Simulation summary

* GaF3(01-12) at its fivefold site, ligand transfer F* + BCl3 → Cl* + BFCl2, which hands Cl to a top Ga atom (originally bonded to 5 F), 2.01 nm² cell: r2SCAN+rVV10 (remark: the ligand ends on another atom) Cl-Ga distance in the product between the atoms that were meant to bond 3.88 Å